DFT results

Q: What does r²SCAN+rVV10 give for Ti adatom on freestanding pristine 1H-MoS2 monolayer, biaxially stretched by 4% (remark: not checked against measurements; may not be converged; assumes that the spin changes freely)?
A: The barrier to pass through the sheet from where it lands is 0.89 eV.

Q: What does r²SCAN+rVV10 give for one Na atom on free-standing monolayer 1H-MoSe2 with one Se vacancy in the upper face (remark: not checked against measurements)?
A: The barrier to pass through the sheet from where it lands (from above) is 5.75 eV and the barrier to pass through the sheet from where it lands (from below) is 5.27 eV.

Task: estimate the HSE06+rVV10 on r²SCAN+rVV10 geometries result for one Ag atom on defect-free freestanding single-layer 1H-MoSe2 (remark: not checked against measurements).
Answer: barrier to pass through the sheet from where it lands 3.77 eV

Task: estimate the r²SCAN+rVV10 result for one Rh atom on a free-standing trigonal-prismatic (1H) WS2 monolayer missing one S atom from its upper face (remark: not checked against measurements).
Answer: barrier to pass through the sheet from where it lands (from above) 5.66 eV and barrier to pass through the sheet from where it lands (from below) 3.63 eV

Task: estimate the RPBE on r²SCAN+rVV10 geometries result for one Rh atom on free-standing pristine monolayer 1H-MoTe2 (remark: not checked against measurements; a trap on the path costs more to leave).
Answer: barrier to pass through the sheet from where it lands 0.90 eV

Q: What does RPBE on r²SCAN+rVV10 geometries give for one In atom on free-standing graphene with a divacancy (remark: not checked against measurements; a trap on the path costs more to leave; leaving the opening costs more)?
A: The barrier to pass through the sheet from where it lands is 1.20 eV.

Q: What does HSE06+rVV10 on r²SCAN+rVV10 geometries give for single Co atom on suspended single-layer 1T-SnS2 with one V_S in the top face (remark: not checked against measurements; from below, a trap on the path costs more to leave)?
A: The barrier to pass through the sheet from where it lands (from above) is 1.12 eV and the barrier to pass through the sheet from where it lands (from below) is 1.86 eV.

Task: estimate the RPBE on r²SCAN+rVV10 geometries result for one Hf atom on free-standing monolayer 1H-MoS2 with O in place of one S of the upper face (remark: not checked against measurements; from below, a trap on the path costs more to leave; assumes that the spin changes freely).
Answer: barrier to pass through the sheet from where it lands (from above) 3.10 eV and barrier to pass through the sheet from where it lands (from below) 1.67 eV

Task: estimate the r²SCAN+rVV10 result for one Zr atom on free-standing nanoporous graphene with a F-terminated one-ring pore (6 C atoms removed, 6 rim atoms each bonded to one F) (remark: not checked against measurements; a trap on the path costs more to leave).
Answer: barrier to pass through the sheet from where it lands 0.40 eV

Task: estimate the rev-vdW-DF2 on r²SCAN+rVV10 geometries result for one Bi atom on free-standing monolayer h-BN with a four-atom hole (one N and its three neighbours) (remark: not checked against measurements; leaving the opening costs more).
Answer: barrier to pass through the sheet from where it lands 0.24 eV

Task: estimate the r²SCAN+rVV10 result for one Sn atom on free-standing monolayer 1H-WS2 with two S vacancies, one in each face and as close as they can be (remark: not checked against measurements).
Answer: barrier to pass through the sheet from where it lands 4.41 eV

Task: estimate the r²SCAN+rVV10 result for one Ir atom on free-standing monolayer 1H-MoS2 with a 21.8° tilt boundary of pentagons and heptagons, with S-S bonds (remark: not checked against measurements; the path didn't fully converge; a trap on the path costs more to leave; assumes that the spin changes freely; leaving the opening costs more).
Answer: barrier to pass through the sheet from where it lands 0.81 eV

Task: estimate the rev-vdW-DF2 on r²SCAN+rVV10 geometries result for a single Fe atom on unsupported graphene with a 5-7-7-5 Stone-Wales defect (remark: not checked against measurements; assumes that the spin changes freely).
Answer: barrier to pass through the sheet from where it lands 2.22 eV

Q: What does HSE06+rVV10 on r²SCAN+rVV10 geometries give for Ni adatom on freestanding pristine 1H-WSe2 monolayer, biaxially stretched by 4% (remark: not checked against measurements)?
A: The barrier to pass through the sheet from where it lands is 0.91 eV.

Task: estimate the HSE06-D3(BJ) on r²SCAN+rVV10 geometries result for a single Si atom interacting with a free-standing graphene sheet with one C vacancy (remark: r2SCAN+rVV10 missed the one such barrier measured; only between two bound sites, not for getting free; partly strain, at r2SCAN+rVV10's lattice constant).
Answer: barrier to pass through the sheet from where it lands 0.58 eV

Task: estimate the HSE06+rVV10 on r²SCAN+rVV10 geometries result for one V atom on defect-free freestanding single-layer 1H-WS2 (remark: not checked against measurements; assumes that the spin changes freely).
Answer: barrier to pass through the sheet from where it lands 3.25 eV

Q: What does rev-vdW-DF2 on r²SCAN+rVV10 geometries give for single Pd atom on freestanding monolayer 1H-MoSe2 with one Mo and its six coordinating Se atoms removed (remark: not checked against measurements; the empty opening is metastable; leaving the opening costs more)?
A: The barrier to pass through the sheet from where it lands is 0.65 eV.

Q: What does r²SCAN+rVV10 on rev-vdW-DF2 geometries give for single K atom on free-standing ML 1H-TaS2 with one empty S column (remark: not checked against measurements; noisy, as this method makes the sheet falsely magnetic)?
A: The barrier to pass through the sheet from where it lands is 4.45 eV.

Q: What does rev-vdW-DF2 on r²SCAN+rVV10 geometries give for a single Cu atom on free-standing 1L 1H-MoS2 with one S vacancy in the upper face at ε = +6% (biaxial tension) (remark: not checked against measurements; from below, a trap on the path costs more to leave)?
A: The barrier to pass through the sheet from where it lands (from above) is 1.59 eV and the barrier to pass through the sheet from where it lands (from below) is 0.50 eV.

Task: estimate the RPBE on r²SCAN+rVV10 geometries result for one Au atom on free-standing monolayer 1T-PtSe2 with one Pt vacancy (remark: not checked against measurements; a trap on the path costs more to leave; leaving the opening costs more).
Answer: barrier to pass through the sheet from where it lands (from below) 1.08 eV

Task: estimate the RPBE on r²SCAN+rVV10 geometries result for single Al atom on free-standing ML 1T-ZrS2 with a top-bottom S vacancy pair at the shortest possible separation (remark: not checked against measurements; the empty opening is metastable).
Answer: barrier to pass through the sheet from where it lands 0.92 eV

Q: What does rev-vdW-DF2 on r²SCAN+rVV10 geometries give for one Cr atom on free-standing pristine monolayer 1T-HfS2 (remark: not checked against measurements; may not be converged; assumes that the spin changes freely)?
A: The barrier to pass through the sheet from where it lands is 2.77 eV.

Q: What does HSE06+rVV10 on r²SCAN+rVV10 geometries give for one Y atom on free-standing nanoporous graphene with a H-terminated one-ring pore (6 C atoms removed, 6 rim atoms each bonded to one H) (remark: not checked against measurements)?
A: The barrier to pass through the sheet from where it lands is 1.38 eV.

Q: What does HSE06+rVV10 on r²SCAN+rVV10 geometries give for one Cu atom on free-standing monolayer h-BN with a single B vacancy whose 3 rim atoms are replaced by O (remark: not checked against measurements)?
A: The barrier to pass through the sheet from where it lands is 2.54 eV.